DFT results

La3HfBi5 (P63/mcm)
functional: HSE06
electronic density of states near the Fermi level (within about 0.4 eV): 0.243 states/eV per atom

MgNiP (P63/mmc)
functional: HSE06
electronic density of states near the Fermi level (within about 0.4 eV): 0.410 states/eV per atom

Hf6O (P-31m), neutral N interstitial, 28-atom cell
functional: r2SCAN+D3(BJ)-ATM
electronic density of states near the Fermi level (within about 0.4 eV): 0.532 states/eV per atom

Ni5GaSe8 (I-4m2), V_{Se}⁰ (next to 4 Ni), 28 atoms per supercell
functional: r2SCAN
electronic density of states near the Fermi level (within about 0.4 eV): 0.621 states/eV per atom

Sr3PdGa3 (P-1), neutral H interstitial, 28-atom cell
functional: GAM
electronic density of states near the Fermi level (within about 0.4 eV): 0.701 states/eV per atom

BaSrAgB2S6 (Cm)
functional: PBEsol
electronic density of states near the Fermi level (within about 0.4 eV): 0.142 states/eV per atom

YPd3Ga4 (P4/mmm), Ag_{Pd} (8-fold site), 8.33% Ag doping
functional: mBEEF
electronic density of states near the Fermi level (within about 0.4 eV): 0.447 states/eV per atom

MgYAgCu (F-43m), V_{Mg}⁰, 32 atoms per supercell
functional: HSE06
electronic density of states near the Fermi level (within about 0.4 eV): 0.581 states/eV per atom